Calculations on trigonal AuSbS2 (space group No. 156) (at p = 2 GPa) with DFT-PBEsol yield a mean atomic volume of 24.3 Å³/atom.
Calculations on γ-TiAl with DFT-PBEsol yield a mean atomic volume of 15.8 Å³/atom.
Calculations on rhombohedral InGaAsBi (space group No. 160) with DFT-PBEsol yield a minimum optical phonon frequency ω_min at the Γ point (imaginary modes negative) of 34.20 cm-1.
With DFT-r2SCAN, we obtain for rhombohedral K4MnPtF12 (space group No. 166) an electron effective mass m* of 4.44 m_e.
With DFT-r2SCAN, we obtain for trigonal Sc2AlN3 (space group No. 164) (uniaxial strain ε = +1.6% along [0001]) a mean atomic volume of 10.5 Å³/atom.
With PET-OMat-S (machine-learned potential), we obtain for InNaO (space group P4/mmm) (+0.5% biaxial strain in the (001) plane) a mean atomic volume of 17.5 Å³/atom.
Calculations on tetragonal PtBi4 (space group No. 125) ([110], [001] shear strain component = +1.8%) with PET-OMat-S (machine-learned potential) yield a strain energy of 0.222 meV atom⁻¹ and a shear stress σ_s of 0.144 GPa.
With DFT-PBEsol, we obtain for cubic Pd (space group No. 227) a minimum optical phonon frequency ω_min at the Γ point (imaginary modes negative) of -61.13 cm-1.
With PET-OMAD-S+D3(BJ) (machine-learned potential), we obtain for CuPt-ordered In2PAs (space group No. 160) a mean atomic volume of 26.0 Å³/atom.
Calculations on cubic In4AsN3 (space group No. 215) (uniaxial strain ε = +0.75% along [111]) with DFT-PBE yield a mean atomic volume of 18.9 Å³/atom.
With rVV10, we obtain for alpha-SnSe ([001], [100] shear strain component = +2.4%) a strain energy of 0.607 meV atom⁻¹ and a shear stress σ_s of 0.281 GPa.
With DFT-PBE, we obtain for antifluorite Li2S a D_calc of 1.647 g cm⁻³, an average distance from each atom to its closest neighbor of 2.469 Å, a unit-cell edge length a of 5.701 Å and an avg. NN distance at the Li site (4 neighbors) of 2.469 Å. In experiments on Li2S (Fm-3m), the density is 1.66 g/cm³ and a = 5.708 Å (antifluorite).
Calculations on a two-dimensional (2D) nanosheet of InAsSTe2 with DFT-PBE yield a formation energy of -0.06 eV per atom.
With DFT (LDA), we obtain for Ti3SiSe8 (space group C2/m) (remark: doubtful: it includes the strain energy of another functional's geometry) a formation energy of -0.81 eV per atom.
Calculations on trigonal MgAgCrF6 (space group No. 150) with DFT-r2SCAN yield a magnetization M of 0.33 Bohr magnetons per atom.
With MS2, we obtain for KI (space group Pm-3m) a theoretical band-gap energy of 4.09 eV. In the lab, KI (rocksalt, Fm-3m) shows a band gap of 6.0 eV.
Calculations on a two-dimensional (2D) nanosheet of V2SSe3 (at the lattice parameters of W2SSe3) with DFT-r2SCAN (remark: doubtful) yield an E_vac − E_CBM of 5.24 eV.
Calculations on trigonal HfZr (space group No. 164) with PET-OMAD-S (machine-learned potential) yield a formation energy of 0.00 eV per atom.
Calculations on HfZrSnS6 (space group P3m1) (at 4 GPa) with DFT-PBE yield a mean atomic volume of 20.7 Å³/atom.
Calculations on rhombohedral ScYO3 (space group No. 161) with DFT-PBE yield a formation energy of -3.55 eV per atom.
Calculations on Tl3AsSe2S (space group Cm) (+0.8% uniaxial strain along [001]) with DFT (LDA) (remark: doubtful: the gap is so narrow that the bands may be inverted) yield an electron effective mass m* of 0.32 m_e.
With DFT-PBEsol, we obtain for wurtzite GaN (space group P63mc) (on the lattice of AlN) a minimum optical phonon frequency ω_min at the Γ point (imaginary modes negative) of 130.6 cm-1, an average electronic part of the relative permittivity of 5.503, an orientationally averaged refractive index in the long-wavelength limit of 2.346 and a birefringence (n_e − n_o) of 0.021. In experiments on unstrained GaN (P63mc), the electronic permittivity is 5.5 and the refractive index is 2.6 (at 400 nm).
Calculations on tetragonal CaCdSn2 (space group No. 123) (ε_biax = -1.2% in the (001) plane) with DFT-PBE (remark: without LO-TO splitting) yield a highest-frequency Γ mode without LO–TO splitting of 190 cm-1.
With MACE-MPA-0 (machine-learned potential), we obtain for SrCeO3 (space group P3m1) a minimum optical phonon frequency ω_min at the Γ point (imaginary modes negative) of 101.7 cm-1.
With MACE-MPA-0 (machine-learned potential), we obtain for tetragonal Na2PtH4 (space group No. 139) a bulk modulus B of 31 GPa.
Calculations on tetragonal LiInO2 (space group No. 141) (ε_biax = -1.2% in the (001) plane) with PBE+D3 yield a mean atomic volume of 11.2 Å³/atom.
With DFT-PBE, we obtain for cubic InB3P4 (space group No. 215) a minimum optical phonon frequency ω_min at the Γ point (imaginary modes negative) of 129.1 cm-1.
With non-SCC DFTB (tight binding), we obtain for lonsdaleite (C) (space group No. 194) an electron effective mass m* of 0.49 m_e. Experimentally, C (diamond, Fd-3m) has an electron mass of 0.386 m_e (single crystal, conductivity, time-resolved cyclotron resonance).
With DFT-PBE, we obtain for monoclinic TiMo2NiSi4 (space group No. 6) (uniaxial strain ε = -2% along [100]) a unit-cell edge length a of 4.672 Å, a lattice constant b of 4.345 Å, a length of lattice vector c of 5.455 Å, a D_calc of 6.217 g cm⁻³, an average distance from each atom to its closest neighbor of 2.411 Å and a shortest Ni–X distance (X in the first shell) of 2.298 Å.
With DFT-PBEsol, we obtain for PbTaSbO6 (space group F-43m) (remark: doubtful) a m_h* (harmonic average over directions) of 1.605 m_e.
Calculations on trigonal CdZnO2 (space group No. 156) (ε_biax = -0.75% in the (10-10) plane) with HSEsol (remark: doubtful: it includes the strain energy of another functional's geometry) yield a strain energy of -1.257 meV atom⁻¹.
With WC, we obtain for orthorhombic SrPbTi2O6 (space group No. 25) (+2.4% (100) biaxial strain, out-of-plane dimension fixed) a theoretical minimum vertical band gap of 2.144 eV.